{"compound": "Ge", "system": "C-vacancy complex, at the measured lattice, charge -2, spin 1, about Cs symmetry, nucleus: Ge with 4 Ge at 2.46 to 2.52 Å, 4.87 Å from the atom with the most spin, mean of 2 alike", "method": "HSE06", "remark": "the isotropic part lacks core polarization", "smallest-magnitude principal value of the ⁷³Ge hyperfine tensor [MHz]": -11.7, "⁷³Ge principal hyperfine coupling constant of intermediate magnitude [MHz]": -12.3, "largest-magnitude principal value of the ⁷³Ge hyperfine tensor [MHz]": -17.3}